Calculated properties

When hexagonal Y₂Ni₇ is calculated with r²SCAN, the mean atoms-in-molecules (AIM) charge on Y is 1.62 e and the mean atoms-in-molecules (AIM) charge on Ni is -0.46 e. We ran r²SCAN on Li₃Ca₂IrO₆ in #12 and found that its Ir atomic magnetic moment μ(Ir) is 0.86 Bohr magnetons.